DFT results

Calculations on monoclinic aluminum(III) oxide (C2/m) with r²SCAN yield a phonon free energy at 50 K of 91 meV/atom, a phonon free energy at 100 K of 91 meV/atom, a phonon free energy at 200 K of 86 meV/atom, a phonon free energy at 298 K of 76 meV/atom, a phonon free energy at 600 K of 15 meV/atom and a phonon free energy at 1000 K of -119 meV/atom.
Calculations on orthorhombic Ca<sub>2</sub>CdP<sub>2</sub> (Cmc2<sub>1</sub>) with r²SCAN + spin-orbit coupling yield an undoped Seebeck coefficient α at 900 K (scattering rate ∝ DOS) of 90 μV K⁻¹.
Calculations on TaW (Fd-3m) (at 300 K) with r²SCAN yield a median phonon mean free path for heat conduction of 130 nm, a median speed of heat-carrying phonons of 2.4 km/s and a median lifetime of the phonons responsible for heat conduction of 48 ps.
Calculations on RbCrCl3 (C2/c) with r²SCAN+U+rVV10 yield a mean force-constant self-term for Rb of 21 N/m, a mean force-constant self-term for Cr of 134 N/m and a mean force-constant self-term for Cl of 67 N/m.